Calculated properties

With rev-vdW-DF2, we obtain for the surface step NbCl₅* + H* ⟶ NbCl₄* + HCl* on NbSi₂(10-12) terminated by Si (remark: a lower path, on which other bonds change too, may exist) a Nb-Cl distance in the transition state (breaking bond) of 2.80 Å, a Cl-H distance in the transition state (forming bond) of 1.57 Å, a magnitude of the transition state's imaginary frequency (rigid slab) of 899 cm-1, a net Bader charge on the adsorbate in the transition state of -0.95 e and a zero-point correction to the forward barrier of -0.10 eV.